HSE06 gives interstitial O near the SiO<sub>2</sub>/Si<sub>0.75</sub>Ge<sub>0.25</sub>(001) interface, with the Si<sub>0.75</sub>Ge<sub>0.25</sub> strained to Si (0.1 Å into Si<sub>0.75</sub>Ge<sub>0.25</sub> from interface 1, Si coordination 2 (charge 0) and 2 (charge -2)) (remark: one site in one model; one charge is only metastable; its rebonding leaves an atom further out short of a bond; this method missed its lab check) a transition level above valence band of Si0.75Ge0.25 (0/-1) of 3.47 eV, a transition level below conduction band of Si0.75Ge0.25 (0/-1) of -2.56 eV, a transition level above valence band of amorphous SiO2 (0/-1) of 7.22 eV, a transition level below conduction band of amorphous SiO2 (0/-1) of 0.25 eV, a transition level above valence band of Si0.75Ge0.25 (0/-2) of 2.13 eV and a transition level below conduction band of Si0.75Ge0.25 (0/-2) of -1.21 eV.